Simulation summary

Within r2SCAN, BeTe (P42/mnm) is found to have a ΔE_f of -0.40 eV atom⁻¹.

Within r2SCAN, KLuTe2 (R-3m) is found to have a D_calc of 5.654 g/cm³, an average nearest-neighbor distance of 3.165 angstrom, an a-axis length of 4.416 angstrom, a c lattice constant of 24.48 angstrom and an average nearest-neighbor distance at the 6-coordinate K site of 3.503 angstrom.

Within HSE06, BaGaAl (P4/nmm) is found to have a V/N of 28.1 Å³/atom.

Within vdW-DF3-opt2, HfMoSe2Te2 (P3m1) is found to have a ΔE_f of -0.63 eV atom⁻¹.

V3S5Se (Cm) was studied in optB88-vdW (remark: doubtful: it includes the strain energy of another functional's geometry), where its ΔE_f equals -1.09 eV atom⁻¹.

MgSnS2 (P6_3mc) was studied in rVV10, where its directionally averaged hole effective mass (harmonic mean) equals 0.799 mₑ, its VRH shear modulus G equals 12.36 GPa, its isotropic Young's modulus in the Voigt–Reuss–Hill (VRH) scheme equals 33.62 GPa, its elastic stiffness coefficient c11 equals 60.83 GPa and its elastic stiffness coefficient c12 equals 36.50 GPa.

TaO (P4/nmm) (on the lattice of VO) was studied in HSE06 (remark: without LO-TO splitting), where its top zone-centre optical mode equals 711 cm^-1.

Within r2SCAN, TaGeSi (C2/c) is found to have an e-ph coupling constant of 0.388 and an electronic mean free path at T = 300 K of 7.812 nm.

Within r2SCAN, Ba2ScAuO4 (P4/mmm) (on the lattice of Ba2ScAgO4) is found to have an average nearest-neighbor distance of 2.222 angstrom and an average nearest-neighbor distance at the 2-coordinate Au site of 2.005 angstrom.

Within SevenNet-l3i5 (machine-learned potential), ScHfB4 (Immm) is found to have a V/N of 9.9 Å³/atom.

Ga2Al2P3Sb (R3m) was studied in GW (G0W0@HSE06), where its calculated band-gap energy equals 1.27 eV.

Within r2SCAN, ZrTiCo2Cu2In2 (P-4m2) (+1.6% biaxial strain in the (110) plane, other dimensions held) is found to have a D(E) averaged from about 0.2 eV below to about 0.2 eV above E_F of 0.898 states/eV per atom, a strain energy per atom of 7.541 meV/atom and a half-trace of the in-plane stress tensor (compression negative) of 4.810 GPa.

MgHgO2 (R-3m) (+2.4% uniaxial strain along [0001]) was studied in vdW-DF-C09, where its strain energy per atom equals 8.684 meV/atom and its uniaxial stress (tension positive) equals 8.649 GPa.

Within PET-OMAD-S (machine-learned potential), fluorite-type PtSn2 (Fm-3m) (+1% biaxial strain in the (111) plane) (remark: without LO-TO splitting) is found to have a top zone-centre optical mode of 144 cm^-1.

Zr6Ta3IrRh2 (Cmmm) was studied in HSE06, where its D(E) averaged from about 0.4 eV below to about 0.4 eV above E_F equals 0.638 states/eV per atom, its maximum zone-centre phonon frequency ω_max of the modelled cell equals 217.6 cm^-1 and its ΔE_mix vs. P4/mmm Zr2TaRh and P4/mmm Zr2TaIr equals -4.584 meV/atom.

SO3 (P2_1/c) (+4.5% shear strain between [001] and [010]) was studied in HSE06+D3(BJ), where its calculated band-gap energy equals 7.78 eV.

YAu2Ge2 (I4/mmm) (at 3 GPa) was studied in HSE06, where its V/N equals 19.2 Å³/atom.

Within optB88-vdW, Lu4N3 (I4/mmm) (on the lattice of Y4N3) is found to have a D(E) averaged from about 0.2 eV below to about 0.2 eV above E_F of 0.336 states/eV per atom.

Within r2SCAN, CsKRb2Ag4Te4 (I4mm) is found to have a calculated band-gap energy of 1.29 eV.

La4N2O3 (C2/m) was studied in PBEsol, where its directionally averaged hole effective mass (harmonic mean) equals 1.286 mₑ, its VRH shear modulus G equals 37.20 GPa, its isotropic Young's modulus in the Voigt–Reuss–Hill (VRH) scheme equals 98.44 GPa, its ν_H equals 0.323 and its polycrystalline longitudinal elastic wave velocity v_l equals 4.793 km/s.

Sc2InP (C2/m) was studied in r2SCAN, where its calculated band-gap energy equals 0.00 eV.

Within HSEsol, SrNiAuZn2 (Cmcm) (remark: doubtful) is found to have a ΔE_mix vs. I4/mmm SrAu2Zn2 and I4/mmm SrNi2Zn2 of -14.40 meV/atom.

Sr2AuBiO6 (C2/m) (+1.6% biaxial strain in the (010) plane, other dimensions held) was studied in PBEsol, where its lowest optical phonon frequency at Γ (imaginary shown as negative) equals 65.39 cm^-1, its direction-averaged optical dielectric constant equals 5.550 and its zero-frequency electronic refractive index (directional average) equals 2.356.

Sc2PBi (P63/mmc) (at 1 GPa) was studied in HSE06, where its V/N equals 22.3 Å³/atom.

CdZn3S3Se (P3m1) was studied in PBEsol, where its V/N equals 21.3 Å³/atom.

Within HSE03, HfWCu4 (F-43m) (on the lattice of HfWZn4) is found to have a D(E) averaged from about 0.2 eV below to about 0.2 eV above E_F of 0.527 states/eV per atom, a degree of spin polarisation around E_F of -31.94 % and a maximum atom-resolved spin moment of 2.124 μB.

Within PET-OMat-S (machine-learned potential), ZnCd2 (Fm-3m) (remark: without LO-TO splitting) is found to have a top zone-centre optical mode of 135 cm^-1.

LuInSe2 (R3m) (+1% biaxial strain in the (0001) plane, other dimensions held) was studied in PET-MAD-S 1.6 (machine-learned potential), where its lowest optical phonon frequency at Γ (imaginary shown as negative) equals 39.36 cm^-1.

TaTiZnGa (I-4m2) was studied in HSE06, where its D(E) averaged from about 0.2 eV below to about 0.2 eV above E_F equals 0.463 states/eV per atom, its Fermi-surface average of v_F equals 5.302 10⁵ m/s, its VRH shear modulus G equals 75.07 GPa, its isotropic Young's modulus in the Voigt–Reuss–Hill (VRH) scheme equals 192.3 GPa, its elastic stiffness coefficient c11 equals 201.2 GPa and its elastic stiffness coefficient c12 equals 131.3 GPa.

Au2CdSiSe2Te2 (C2) was studied in AM05, where its ΔE_f equals -0.06 eV atom⁻¹.

In3AlPAs3 (Cm) was studied in PBEsol, where its ΔE_f equals -0.25 eV atom⁻¹.

In experiments on unstrained SiC (8H, P63mc), the band gap is 2.86 eV (indirect, exciton gap). 8H-SiC (P63mc) (+3% uniaxial strain along [0001], other dimensions held) was studied in PBEsol, where its calculated band-gap energy equals 1.54 eV.